DFT results

monoclinic Ag3Cl3F2 in Cm | r2SCAN shifted to the HSE06 gap | n(589 nm) at 34° from the a axis: 1.21 | refractive index (589 nm, 35° from c): 1.25 | refractive index n_b at 589 nm: 1.33
tetragonal CuO2Sr | DFT-r2SCAN | free-carrier plasma frequency: 0.51 eV | v_F,rms: 1.74 ×10⁵ m/s | figure of merit ρ_0λ: 357 ×10⁻¹⁶ Ω m² | minimum plasma energy ħω_p: 0.02 eV | maximum plasma frequency: 0.63 eV | resistivity–mean free path product along the best axis: 238 ×10⁻¹⁶ Ω m²